DFT results

According to GGA-PBEsol, Ru₃Os₆Ga₃Al₃GeSi₈ [P-1] has a modulus of rigidity of 115 GPa and an elastic modulus of 291 GPa.
According to r²SCAN, ThOs₂P₂ [P3₂21] has a crystal density of 12.42 g/cc, an energy relative to the most stable decomposition products of -36 meV/atom and a crystal binding energy relative to isolated atoms of 6.71 eV atom⁻¹.
According to rev-vdW-DF2, Li₃Pd₂ [R-3m] has an enthalpy of formation of -0.38 eV atom⁻¹.
At the r2SCAN+rVV10 level, Cd₃SiAs₃ [P2/c] shows a magnetic moment per atom of 0.00 μB/atom.
According to ensemble Monte Carlo (on r2SCAN's valleys corrected by HSE06), silver zinc tin sulfide [Pc] (bands: hse06, direction: fastest, kelvin: 300, field: 100, length: 50) has an average electron velocity over the first 50 nm at 100 kV/cm of 2.59 10⁷ cm/s and an electron drift mobility in the field direction from Monte Carlo simulation of 710 cm²/(V s).
According to r²SCAN, a (101)-oriented surface of MgSb₂Se₂S₂ [C2/m] has a surface energy per unit area of 0.15 J/m2.
According to r2SCAN+rVV10, Rb₄Hf₂(O₂)F₁₀ [C2/m] has a K_0 of 48 GPa.
At the Meep, on r2SCAN+rVV10 with the gap of HSE06 level, MgZn3Sb8O16 [C222] shows a wire-grid polarizer extinction ratio at 193 nm of 29.6 dB and a wire-grid polarizer transmittance at 193 nm of 30 %.
According to r2SCAN's bands fitted to HSE06's (with spin-orbit coupling), AgCu₂TaTe₄ [P-42m] (temperature: 600, bands: hse06, carriers: holes, doping: 19) has a bandgap of the input band structure (HSE06 with SOC) of 1.52 eV.
According to r²SCAN, LiNi2As [Fm-3m] has a magnetic moment per atom of 0.00 μB/atom.
At the r2SCAN+U level, MgNb3O5 [P-1] shows a V/N of 12.8 Å^3/atom.
According to r2SCAN+DMFT at 600 K with no U on the anions, Ti₈CN₄ [P-4m2] has a ratio of DMFT to DFT optical spectral weight up to 0.5 eV of 95 %, a daylight transmittance at a film thickness of 10 nm from dynamical mean-field theory of 27 %, a DMFT solar absorptance of a flat metal surface of 44 %, a DMFT absorption coefficient at 633 nm of 60.8 per μm, a reflectance at a wavelength of 633 nm from dynamical mean-field theory of 53 % and a band gap in the paramagnetic state (DMFT optics) of 0.0 eV.
According to r²SCAN, Ir₂CoGa [Fm-3m] has a maximum on-site magnetic moment of 2.08 Bohr magnetons, a saturation magnetisation μ_0M_s of 0.58 T, an abs((N_↑ − N_↓)/(N_↑ + N_↓)) at E_F of 64 % and an energy change from FM to the most stable non-FM ordering of 57 meV per magnetic atom.
According to rev-vdW-DF2, Tl₂MgSe₂ [R-3m] has a crystal density of 7.00 g/cc and an energy relative to the most stable decomposition products of 30 meV/atom.
According to strained cells' stresses (r2SCAN+rVV10), Ag₂MgGeTe₄ [I-4] (temperature: 900, bands: hse06, carriers: electrons, doping: 19) has a longitudinal elastic stiffness given to AMSET of 62 GPa.
According to r2SCAN, intrinsic part, bands filled at 300 K, Nb3O [R-3c] has a r²SCAN intrinsic SHC for a spin current polarized along its flow direction of 58 ħ/e S/cm and a spin Hall conductivity (r2SCAN) of -439 ħ/e S/cm.